When monoclinic Sr2ZnSnN (strontium zinc tin nitride) (P21/m) is calculated with r²SCAN+rVV10, the formation energy is -0.71 eV per atom.
We ran r²SCAN+rVV10 on triclinic C9H9FN2O (P-1) and found that its hydrostatic pressure coefficient of the energy gap is -59.4 meV/GPa, its theoretical volume deformation potential of the band gap a_V is 0.78 eV, its theoretical rate of change of the minimum vertical gap with the natural logarithm of volume is 0.97 eV and its bulk modulus (K) is 13.2 GPa.
We ran r²SCAN+U+rVV10 shifted to the HSE06 gap on monoclinic Cs3LiCr2Cl9 (cesium lithium chromium chloride) (C2/m) and found that its index of refraction at 589 nm along a principal axis tilted 42° from a is 1.02, its refractive index at 589 nm for light polarized along b is 1.83 and its refractive index at 42° from [001] at a wavelength of 589 nm is 1.89.
We ran r²SCAN on orthorhombic intermetallic Au4GaSn5 (Immm) and found that its zz component of the Ga electric-field-gradient tensor in its principal axis system is 16.3 ×10²¹ V/m², its asymmetry parameter of the electric field gradient at Ga is 0.57, its abs(C_Q) for Ga is 67.3 MHz and its highest NQR transition frequency for Ga is 35.4 MHz.
When tetragonal intermetallic Ti2Co2Pd (P4/mbm) is calculated with r²SCAN, the reflectivity at 450 nm is 58 %, the reflectivity at 550 nm is 54 %, the reflectivity at 633 nm is 56 % and the reflectivity at 650 nm is 57 %.
We ran r²SCAN+rVV10 on monoclinic PtSbTe4 (P2/m) and found that its volume is 28.3 A^3/atom.
We ran r²SCAN on tetragonal intermetallic MgPd2In2 (P4/mbm) and found that its d_NN(Pd–In) is 2.71 angstrom and its d_NN(Mg–Pd) is 2.81 angstrom.
When cubic intermetallic VFe3 (Fm-3m) is calculated with r²SCAN, the magnetic polarization J is 1.31 T and the spin polarization at the Fermi level is 26 %.
When monoclinic Rb2Y2PaS6 (rubidium yttrium protactinium sulfide) (C2/m) is calculated with r²SCAN+rVV10, the number of 4p electrons per rubidium atom in filled states is 6.0, the rubidium 4p band centre (filled states only, valence band top at zero) is -12.08 eV, the number of 4d electrons per yttrium atom in filled states is 1.7, the number of 6d electrons per protactinium atom in filled states is 2.4, the number of 5f electrons per protactinium atom in filled states is 1.8 and the protactinium 5f band centre (filled states only, valence band top at zero) is -1.33 eV.
We ran r²SCAN on monoclinic intermetallic Au6Zn5Al (C2/m) and found that its mean imaginary part of the interband dielectric function from 800 to 2500 nm is 20.
We ran r²SCAN+rVV10 on triclinic SbS8Cl3 (P-1) and found that its theoretical bandgap is 2.73 eV.
When cubic intermetallic HfTiRh2 (Fm-3m) is calculated with r²SCAN, the reflectivity at 450 nm is 37 %, the reflectivity at 550 nm is 32 %, the reflectivity at 633 nm is 39 % and the reflectivity at 650 nm is 42 %.